- HfO$_{2}$ with the monoclinic P21/c structure and dual cation substitution by Mg (3.12%) and Mo (3.12%), 0 GPa, Hf$_{30}$MgMoO$_{64}$ quasirandom supercell, single configuration: r2SCAN+rVV10 lattice parameter β of the monoclinic cell 99.2 degrees, cell volume per cation 34.07 Å^3
- monoclinic HfO$_{2}$ (P21/c) with compensating vacancies on 3.12% of the O sites and 12.5 cat.% Y successively filling adjacent cation planes perpendicular to the b axis of the polar phase, Hf$_{28}$Y$_{4}$O$_{62}$ periodic cell, no epitaxial constraint, relaxed lattice: r2SCAN+rVV10 lattice parameter β of the monoclinic cell 98.8 degrees, cell volume per cation 34.90 Å^3
- HfO$_{2}$ with the monoclinic P21/c structure and dual cation substitution by Sr (6.25%) and Mo (6.25%), 0 GPa, Hf$_{28}$Sr$_{2}$Mo$_{2}$O$_{64}$ quasirandom supercell, single configuration: r2SCAN+rVV10 lattice parameter β of the monoclinic cell 98.9 degrees, cell volume per cation 34.68 Å^3